Ca5Au2N4 (space group P4/ncc), carriers: electrons; HSE06; HSE06 conduction-band effective mass in the light-mass direction neglecting spin–orbit interaction: 0.70 m_e; me* (HSE06 w/o SOC, heaviest direction): 3.60 m_e; assured m*_DOS,e (HSE06, no SOC): 1.61 m_e; electron Fermi surface complexity factor (HSE06, no SOC): 2.2; assured HSE06 conduction-band complexity factor without SOC: 2.2; non-SOC HSE06 minimum direct CB to CB+1 energy difference near the conduction band bottom: 0.00 eV